DFT results

formula & space group & case & theory & surface energy [J/m2] \\
\hline
permingeatite (Cu$_{3}$SbSe$_{4}$) & - & (102) facet & r2SCAN & 0.29 \\
Sc3Se & Cmcm & (021) surface & r2SCAN & 1.09 \\